When a Zn atom (bonded to 4 O at 1.94 to 2.02 Å) (the lower in coupling of 2 such) in a-InGaZnO$_{4}$ (low density, 5.53 g/cc) (defect-free quenched configuration #7) is calculated with r2SCAN with semicore states (remark: such values missed their lab check; a learned potential made the glass), the quadrupole coupling C_Q of ⁶⁷Zn is 14.2 MHz.